F at a Σ = 13 (431)[-111] symmetric tilt GB in body-centred cubic Mo, one solute atom per 1.01 nm² / DFT-PBEsol (remark: only its sign in r2SCAN was checked against measurements) / Rice-Wang embrittlement energy per solute atom, signed negative for embrittlers and positive for cohesion enhancers, solute not redistributed after cleavage: -3.01 eV
Cl segregant at the Σ11 (332)[1-10] STGB in fcc Cu, one solute atom per 1.20 nm² / DFT-r2SCAN (remark: only its sign was checked against measurements) / Rice-Wang ΔW_sep per solute, most favorable free-surface site on either side of the fracture (< 0 embrittling): -3.16 eV / ΔW_sep per unit area with the solute on its preferred fracture surface, at the most stable site: -0.42 J/m²
Ag substituting for Si at the (110) twin boundary in MnP-type NiSi, one solute atom per 0.68 nm² / RPBE (remark: not checked against measurements; the fracture surfaces are metastable) / Rice-Wang ΔW_sep per solute, most favorable free-surface site on either side of the fracture (< 0 embrittling): -0.87 eV
interstitial O at the coincidence interface of NiAl(110) with Si-terminated 3C-SiC(111), one solute atom per 1.16 nm², matched at 10:14 surface cells, rotated by 10.9°, SiC strained by 1.4% and -0.6% / DFT-PBEsol (remark: the same calculation in r2SCAN missed its lab check; an idealized interface, with no sites tried inside the SiC; includes a transfer of charge that parted faces wouldn't have) / Rice-Wang strengthening energy per solute atom (positive = strengthening, negative = embrittling), solute remaining on the SiC surface: -0.51 eV